Computed values

crystal & system & theory & remark & result \\
\hline
bare TiN(100) slab & dicarbonyl(methylcyclopentadienyl)(nitrosyl)molybdenum adsorbed on a full inhibitor layer of butanethiol (bound by BuSH → C4H9S* + ½ H2; 5.6 per nm²), cell footprint 1.78 nm² & r²SCAN+rVV10 & the reference layer relaxed to a lower form & nearest molecule-to-inhibitor H-H distance 2.14 Å; elevation of the precursor's Mo above the highest non-hydrogen atom of the undisturbed layer 3.9 Å; net charge of the adsorbed molecule by Bader charge analysis -0.01 e \\
clean Co(0001) surface & bis(ethylcyclopentadienyl)ruthenium adsorbed on a full inhibitor layer of butylphosphonic acid (bound by BuPO3H2 → PC4H10O3* + ½ H2; 5.4 per nm²), less one molecule per cell,, cell footprint 1.47 nm² & r²SCAN+rVV10 & - & nearest molecule-to-inhibitor H-H distance 2.21 Å; elevation of the precursor's Ru above the highest non-hydrogen atom of the undisturbed layer 2.6 Å; net charge of the adsorbed molecule by Bader charge analysis 0.01 e \\
clean Ru(0001) surface & (2,4-dimethylpentadienyl)(ethylcyclopentadienyl)ruthenium adsorbed on a full inhibitor layer of ethanol (bound by EtOH → C2H5O* + ½ H2; 5.7 per nm²), less one molecule per cell,, cell footprint 1.57 nm² & r²SCAN+rVV10 & - & nearest molecule-to-inhibitor H-H distance 2.09 Å; elevation of the precursor's Ru above the highest non-hydrogen atom of the undisturbed layer 2.7 Å; net charge of the adsorbed molecule by Bader charge analysis 0.01 e \\
clean W(110) surface & bis(cyclopentadienyl)dihydridomolybdenum adsorbed on a full inhibitor layer of butanethiol (bound by BuSH → C4H9S* + ½ H2; 6.1 per nm²), cell footprint 1.48 nm² & r²SCAN+rVV10 & - & nearest molecule-to-inhibitor H-H distance 2.17 Å; elevation of the precursor's Mo above the highest non-hydrogen atom of the undisturbed layer 4.0 Å; net charge of the adsorbed molecule by Bader charge analysis 0.00 e \\
clean Cu(111) surface & (benzene)(1,3-cyclohexadiene)ruthenium adsorbed on a full inhibitor layer of aniline (bound by aniline → C6H6N* + ½ H2; 5.4 per nm²), cell footprint 1.48 nm² & r²SCAN+rVV10 & - & nearest molecule-to-inhibitor H-H distance 2.24 Å; elevation of the precursor's Ru above the highest non-hydrogen atom of the undisturbed layer 3.9 Å; net charge of the adsorbed molecule by Bader charge analysis 0.00 e \\
bare NiAl(110) slab & bis(ethylcyclopentadienyl)ruthenium adsorbed on a full inhibitor layer of butanethiol (bound by BuSH → C4H9S* + ½ H2; 6.5 per nm²), cell footprint 0.92 nm² & r²SCAN+rVV10 & crowded by its periodic images & nearest molecule-to-inhibitor H-H distance 2.19 Å; elevation of the precursor's Ru above the highest non-hydrogen atom of the undisturbed layer 4.1 Å; net charge of the adsorbed molecule by Bader charge analysis 0.01 e \\
amorphous MoO3 with 4.1 OH per nm² (a model of molybdenum's native oxide) & bis(ethylcyclopentadienyl)ruthenium adsorbed on a full inhibitor layer of bis(dimethylamino)dimethylsilane (bound by SiMe2(NMe2)2 + H* → SiC4H12N* + C2H7N; 2.0 per nm²), 1.46 nm² cell & r²SCAN+rVV10 & one patch of a glass that a learned potential made & nearest molecule-to-inhibitor H-H distance 2.17 Å; elevation of the precursor's Ru above the highest non-hydrogen atom of the undisturbed layer 1.0 Å; net charge of the adsorbed molecule by Bader charge analysis 0.04 e \\